trigonal Cs2F6Hf in P-3m1, No. 164; r²SCAN+rVV10; static dielectric constant 7
cubic AgAlCs2F6 in Fm-3m, No. 225; r2SCAN; static dielectric constant 7
cubic BeTe4Zn3 in P-43m, No. 215; r²SCAN+rVV10; static dielectric constant 10